First-principles data

According to HISS, the C_O–La_Hf pair in monoclinic HfO2 (on O bonded to 4 Hf at 2.20 Å on average, magnetization 0 μB per cell at charge -1 and 1 μB per cell at charge -2, not the lowest-energy form at charge -2) (remark: a lower electronic state was found; the host also self-traps holes; such values missed their lab check) has a PL FWHM (0 K, hole capture, initial charge -2) of 0.45 eV.